{"formula": "Y7O6F9", "sg": "P2/c", "xc": "DFT-HSE06", "calculated minimum direct band gap [eV]": 6.54}
{"formula": "In₂SiTe", "sg": "I-42d", "xc": "DFT-HSE06", "calculated minimum direct band gap [eV]": 1.03}
{"formula": "TlPbZrTaO₆", "sg": "Ama2", "xc": "DFT-HSE06", "calculated minimum direct band gap [eV]": 3.04, "density [g/cm³]": 9.28}
{"formula": "Ba₃Sn₂O₅S₂", "sg": "I2₁3", "xc": "DFT-HSE06", "calculated minimum direct band gap [eV]": 1.94}